transition-state theory with Eckart tunneling on PBE0-D3(BJ)//ωB97X-D3(BJ) run on gas-phase abstraction Ir(EtCp)(cod) + CH3 → Ir(cyclo[C(CHCH3)CHCHCHCH])(cod) + CH4, cod: 1,5-cyclooctadiene (remark: not checked against measurements) finished: base-10 logarithm of the limiting high-pressure rate constant k∞ in cm³ molecule⁻¹ s⁻¹ at 100 °C = -16.1, base-10 logarithm of the limiting high-pressure rate constant k∞ in cm³ molecule⁻¹ s⁻¹ at 200 °C = -15.6, base-10 logarithm of the limiting high-pressure rate constant k∞ in cm³ molecule⁻¹ s⁻¹ at 300 °C = -15.2, base-10 logarithm of the limiting high-pressure rate constant k∞ in cm³ molecule⁻¹ s⁻¹ at 400 °C = -14.9
r2SCAN+rVV10 run on Co_1 on clean AlN(10-10) (remark: this method missed its lab check on metal adatoms; functionals disagree on its spin) finished: E_ads (vs. isolated atom, negative = bound) = -2.722 eV
r2SCAN run on Nb at the Σ19 (116)[1-10] symmetric tilt grain boundary in bcc Mo, substituting for Mo 2.6 Å from the boundary plane, one solute atom per 0.61 nm² (remark: this method missed its lab check) finished: E_seg relative to a substitutional site in bulk Mo (negative if bound) = 0.10 eV
r2SCAN on r2SCAN+rVV10 geometries run on bare (010) surface of NiSi (space group Pnma, b < a and b < c), surface Ni atom (bonded to 5 Si, and to Cl and Ti of the adsorbate; 0.3 Å above the adsorbate-free surface's top heavy atom) beside reacted TiCl4 (split into Cl3Ti (on Ni and Si) and Cl (on Si)), coverage 0.89 per nm² (remark: the thin slab distorts; the surface is metastable, as it has a lower form; other products may be lower) finished: Ni Bader charge (ground state) = -0.19 e, final-state Bader charge of Ni, including the core-hole charge = 0.14 e
PBE0-D3(BJ)/SMD//B3LYP-D4 run on hydrolysis of SiH₂(GeH₃)–GeH₃ (a cluster mimicking SiGe) at the Si–Ge bond promoted by NH₃(aq), 3 further explicit waters, etchant at 1 mol/L, direct path with no adduct (remark: this method missed its lab check; the change with temperature is unreliable; ωB97M-V's barriers for Ge and SiGe are far above those from measured etch rates) finished: per-bond log10 TST rate (rate in s⁻¹) for 1 M etchant at T = 80 °C = 0.6
HSE06 run on a stack of amorphous Al2O3 between Ru(0001) electrodes, interface 2 (remark: one small model of the interface; run without spin; this method failed its lab check on electron barriers) finished: p-type SBH, EF − E_VBM(oxide) = 3.43 eV
transition-state theory with Eckart tunneling on ωB97M-V//ωB97X-D3(BJ) run on gas-phase reaction Si(CH3)3(NHSi(CH3)3) + Si(NH2)4 → Si(CH3)3(NH2) + Si(CH3)3(NHSi(NH2)3), second reactant: a molecular model of an amino group; surface modeled: silicon nitride (remark: not checked against measurements; part of the path wasn't followed, so the barrier may be higher) finished: base-10 logarithm of the limiting high-pressure rate constant k∞ in cm³ molecule⁻¹ s⁻¹ at 100 °C = -34.5, base-10 logarithm of the limiting high-pressure rate constant k∞ in cm³ molecule⁻¹ s⁻¹ at 200 °C = -30.9, base-10 logarithm of the limiting high-pressure rate constant k∞ in cm³ molecule⁻¹ s⁻¹ at 300 °C = -28.5, base-10 logarithm of the limiting high-pressure rate constant k∞ in cm³ molecule⁻¹ s⁻¹ at 400 °C = -26.8
PBE0-D3(BJ)//ωB97X-D3(BJ) run on gas-phase dissociative ionization e⁻ + Ga(OMe)2 → Ga(OMe)⁺ + OCH3 + 2 e⁻ (remark: not checked against measurements) finished: thermodynamic threshold (T = 0 K) = 10.29 eV
transition-state theory on HSE06-D3(BJ)//r2SCAN+rVV10 with a ωB97M-V cluster correction run on H/Si(111) at a coverage of one H on each first-layer Si, reaction Si-H* + SiCl4 → Si-SiCl3* + HCl (ligand exchange on a hydrogen-ended surface), 1.15 nm² cell (remark: not checked against measurements) finished: log10 of the barrier-crossing rate in s⁻¹ per vacant site from the gas phase at 100 °C and 1 Torr = -32.6, log10 of the barrier-crossing rate in s⁻¹ per vacant site from the gas phase at 200 °C and 1 Torr = -25.3, log10 of the barrier-crossing rate in s⁻¹ per vacant site from the gas phase at 300 °C and 1 Torr = -20.4, log10 of the barrier-crossing rate in s⁻¹ per vacant site from the gas phase at 400 °C and 1 Torr = -17.0, lg(k/s⁻¹) for passage over the barrier from the adsorbed state at 100 °C = -26.1, lg(k/s⁻¹) for passage over the barrier from the adsorbed state at 200 °C = -17.8
ωB97X-D3(BJ) run on the gas-phase protolysis RhCp(CO)2 + HCl → RhCl(CO)2 + CpH finished: change in entropy from reactants to products at 298 K and 1 bar = 35.4 J/(mol K), ZPE contribution to the enthalpy of reaction = 7.2 kJ mol⁻¹
scalar-relativistic r2SCAN run on free pair of neutral iridium and thallium atoms, lowest electronic state found, the interaction energy over the bare nuclei's repulsion (remark: not checked against measurements; lacks spin-orbit coupling, which matters here) finished: screening function φ(2 Å) = 3.58e-05, screening function φ(2.2 Å) = -3.11e-05, screening function φ(2.4 Å) = -6.69e-05
DD-PBE0 run on H at an O vacancy site in amorphous Ga Zn oxide with Ga and Zn in the atomic ratio 1:1 (remark: a learned potential made the glass; not checked against measurements) finished: σ(ΔE) over sites per H for vacancy filling from H₂(g), q_empty = 0, q_filled = +1, EF = E_CBM = 0.29 eV, σ(ΔE) over sites per H for vacancy filling from H₂(g), q_empty = +2, q_filled = +1, EF = E_CBM = 0.58 eV
harmonic transition-state theory on optB88-vdW//rev-vdW-DF2 run on the reaction CuCl* → Cu* + Cl* on Al-terminated θ-CuAl2(001) precovered with 3.4 CH3CH(CH2)CH3 per nm², 1.46 nm² cell (remark: the same calculation in rev-vdW-DF2 missed its lab check on clean surfaces' barriers; the surface itself rearranges; the layer rearranges into a higher form than its reference, and a lower one may exist; no saddle, as the path falls straight to the products) finished: log₁₀ of the forward rate constant kf (s⁻¹) at 200 °C = 10.2, log₁₀ of the forward rate constant kf (s⁻¹) at 300 °C = 10.5, log₁₀ of the forward rate constant kf (s⁻¹) at 400 °C = 10.7, log10 of the reverse rate constant in s⁻¹ at 300 °C, per site at unit coverages = 4.7, log₁₀ of the reaction probability per gas-surface collision at 300 °C, without blocking by the layer = 0.0
ωB97M-V//ωB97X-D3(BJ) run on gaseous Fe(CO)3(PH3), name: tricarbonyl(phosphine)iron (remark: a ground state's spin is unsure) finished: cation relaxation energy (E_relaxed − E_neutral geometry) = -0.69 eV, anion energy change on optimisation from the neutral molecule's geometry = -0.56 eV
HSE06 ΔSCF on r2SCAN geometries run on Ga₂O₃ with an amorphous structure, O atom (neighbours Ga at 1.85 Å (which has 4 O), Ga at 1.88 Å (4 O), Ga at 1.92 Å (4 O); 2.38 Å from the defect) at an O vacancy (charge +2; the missing O was bonded to 3 Ga; nearest metals Ga at 2.4 Å, Ga at 2.4 Å, Ga at 3.0 Å, Ga at 3.2 Å and Ga at 3.5 Å) (remark: not checked against measurements; a learned potential made the glass; includes a lasting rearrangement of the glass; without the cell's charged background, about 0.2 eV higher per unit of positive charge) finished: O 1s chemical shift in binding energy, referenced to the average of all O sites in the defect-free film = 0.75 eV
rev-vdW-DF2 run on F loss from Ta(NH)F₄* to give Ta(NH)F₃* and F* on the N-terminated (10-11) facet of epsilon-TaN (remark: this method missed its lab check; the barrier may be too low, as DFT didn't follow the whole path) finished: reaction barrier measured from the adsorbed reactant = 0.17 eV
r2SCAN run on C [Fd-3m, #227], Ni_{C} defect, net spin 1 μB at charge +1 and 2 μB at charge 0 (remark: the spin is unsure) finished: ΔQ (+1/0) = 0.81 amu^½ Å, largest shift in atomic position between the relaxed +1 and 0 charge states = 0.08 Å
PBEsol on r2SCAN+rVV10 geometries run on anatase TiO₂ co-doped with 1 Sc and 1 Ta on Ti sites per 8 formula units, lowest arrangement found, stress-free, space group P-42m, the ideal anatase cell's axes a ≤ b (remark: this method missed its lab check) finished: aa component of the electronic dielectric tensor = 6.33, b-axis optical permittivity = 6.33, clamped-ion dielectric constant in the c direction = 5.72
HSE06-D3(BJ)//r2SCAN+rVV10 run on amorphous SiO₂ with 4.1 OH/nm², reaction [C2H2N3]* + Ru(EtCp)2 → EtCp* + [C2H2N3]Ru(EtCp) (Ru(EtCp)2 = bis(ethylcyclopentadienyl)ruthenium) at a full inhibitor layer of 1,2,4-triazole (bound by triazole + OH* → C2H2N3* + H2O; 3.4 per nm²), 1.45 nm² cell (remark: not checked against measurements; a higher saddle may lie on the way; from a constrained structure, not a true saddle; one patch of a glass that a learned potential made; the slab has a lower form) finished: transition-state energy relative to the separated reactants = 2.54 eV, activation barrier from the adsorbed state = 3.36 eV
optB88-vdW//rev-vdW-DF2 run on reaction IrCp(CO)2(g) + 25/4 O2(g) → Ir(s) + 5 CO2(g) + 2 CO(g) + 5/2 H2O(g) (remark: this method missed its lab check, putting depositions too far uphill) finished: ΔE_elec of reaction = -25.31 eV, reaction free energy at 200 °C with each gas at 1 bar = -26.57 eV, reaction free energy at 300 °C with each gas at 1 bar = -26.85 eV, reaction free energy at 400 °C with each gas at 1 bar = -27.14 eV
TASK on r2SCAN+rVV10 geometries run on a shorted capacitor of tetragonal (P4mm) PbTiO3 (001) between Ir-ended IrAl(001) electrodes, 16 cation planes thick, ending in TiO2 below and PbO above, CsCl-type IrAl strained to fit the film, abrupt single-domain model, polarized away from the top interface (remark: the same calculation in HSE06 missed its lab check; the electrode is strained by up to 8.3%; carriers spilled into the film in r2SCAN+rVV10, so barriers and fields reflect a pinned band edge, not the interface) finished: Φn (P pointing away from the interface) = 0.83 eV, n-type SBH (polarization into the interface) = -0.23 eV, p-type SBH (polarization away from the interface) = 1.69 eV, hole Schottky barrier height with polarization pointing toward the interface = 2.75 eV
PBE0-D3(BJ)//ωB97X-D3(BJ) run on gas-phase electron-impact dissociative ionization ScO(OH) + e⁻ → OH⁺ + ScO + 2e⁻ (remark: not checked against measurements) finished: thermodynamic threshold (T = 0 K) = 17.55 eV
r2SCAN on HSE06 geometries run on Ge, V_{Ge} defect, at the measured lattice, charge -3, spin 1/2, about C1 symmetry, nucleus: Ge with 3 Ge at 2.49 to 2.53 Å, with the most spin (remark: probably depends on the cell's size; sensitive to the k-mesh; the isotropic part lacks core polarization) finished: ⁷³Ge isotropic HF parameter a = -160 MHz, b(⁷³Ge) (hyperfine tensor with A∥ = a + 2b) = -6.89 MHz
r2SCAN run on As substituting Si at the coincidence heterointerface of B20-structure CoSi(001) with O-terminated α-quartz SiO₂(0001), one solute atom per 1.54 nm², matched at 8:7 surface cells, rotated by 0°, SiO2 strained by 2.9% and 1.8% (remark: not checked against measurements; an idealized interface, with no sites tried inside the SiO2; the partner has distorted; the host has moments that may be an artifact; the interface was relaxed in a higher electronic state; the conductor would break within itself first; the fracture surfaces are metastable; the bare oxygen-rich face may have a lower form) finished: substitutional-solute segregation energy to the CoSi fracture surface from bulk CoSi (negative for favorable segregation) = -2.57 eV
harmonic transition-state theory on r2SCAN+rVV10//rev-vdW-DF2 run on the reaction CH3CH(CH2)NCH* → CH3CH(CH)NCH* + H* on Al/Co-terminated CoAl(110) (remark: the same calculation in rev-vdW-DF2 missed its lab check on barriers; the slab's lower magnetic state isn't used) finished: log₁₀ of the forward rate constant kf (s⁻¹) at 200 °C = 7.6, log₁₀ of the forward rate constant kf (s⁻¹) at 300 °C = 8.6, log₁₀ of the forward rate constant kf (s⁻¹) at 400 °C = 9.3, log10 of the reverse rate constant in s⁻¹ at 300 °C, per site at unit coverages = 8.2
harmonic transition-state theory on r2SCAN+rVV10//rev-vdW-DF2 run on acac_ad + NH₃_ad → Hacac_ad + NH₂_ad on the (111) surface of Ni, Hacac: acetylacetone (enol), acac: acetylacetonate (remark: the same calculation in rev-vdW-DF2 missed its lab check on barriers) finished: log10(kf/s⁻¹) at 200 °C, per site at unit coverages = 3.1, log10(kf/s⁻¹) at 300 °C, per site at unit coverages = 4.6, log10(kf/s⁻¹) at 400 °C, per site at unit coverages = 5.7, log10 of the reverse rate constant in s⁻¹ at 300 °C, per site at unit coverages = 10.8
ωB97M-V//ωB97X-D3(BJ) run on gas-phase dissociation InMe3(PMe3)⁻ (in loosely held pieces) → InMe3⁻ + PMe3 (remark: not checked against measurements; the ion is at best metastable; a dipole-bound anion wouldn't show in this basis) finished: 0 K dissociation energy = 0.23 eV
ωB97X-D3(BJ) run on intermediate of the gas-phase reaction Al(CH3CH(CH3)O)(CH3)2 + Si(NH2)4 → Al(CH3)2(NH2) + Si(NH2)3(OCH(CH3)2), singlet, with both the old and the new bonds; second reactant: a molecular model of an amino group; surface modeled: silicon nitride finished: Si–O separation for the bond created by the reaction = 1.80 Å, Mayer bond order of the Si–O bond formed in the reaction = 0.67
r2SCAN on r2SCAN+rVV10 geometries run on clean (111) surface of rhodium, W atom (in C5O5W; bonded to 5 C and O, and to 3 Rh of the surface) of the adsorbed product of the step W(CO)5* → W(CO)4* + CO* (earlier: W(CO)6 dissociates at its bond to CO), coverage 1.01 per nm² (remark: the product may have lower forms) finished: W Bader charge (ground state) = 1.59 e, final-state Bader charge of W, including the core-hole charge = 1.21 e, number of electrons gained by the adsorbate on core-hole formation from Bader analysis, which overestimates the charge transfer = 1.04
transition-state theory on HSE06-D3(BJ)//r2SCAN+rVV10 run on clean Si(001)-2×1 with a single As atom immediately beneath the site, reaction SiH3CH3(g) → SiH2CH3* + H* (dissociative adsorption) at the two atoms of one dimer (bare Si and bare Si), 2.36 nm² cell (remark: r2SCAN+rVV10 missed its lab check on barriers; its electronic state is in doubt) finished: log10 r (r in s⁻¹ per free site), from the gas phase at 1 Torr and 400 °C = 2.7, log10 r (r in s⁻¹ per free site), from the gas phase at 1 Torr and 600 °C = 2.5, log10 r (r in s⁻¹ per free site), from the gas phase at 1 Torr and 800 °C = 2.4, log10 r (r in s⁻¹ per free site), from the gas phase at 1 Torr and 1000 °C = 2.4, common logarithm of the rate constant in s⁻¹ for the adsorbed reactant to cross the barrier at 400 °C = 8.8, common logarithm of the rate constant in s⁻¹ for the adsorbed reactant to cross the barrier at 600 °C = 9.6
RPBE run on boundary diffusion of O in hcp Ru along the (11-22)[1-100] symmetric tilt boundary (remark: the same calculation in r2SCAN missed its lab check) finished: energy of the segregated solute minus that at its most stable site in bulk Ru = -0.59 eV
PBE0-D3(BJ)//ωB97X-D3(BJ) run on electron-impact ion-pair formation from gas-phase NiCl₂(AsH₃) producing NiCl₂⁻ and AsH₃⁺ (remark: not checked against measurements) finished: thermodynamic threshold (T = 0 K) = 7.56 eV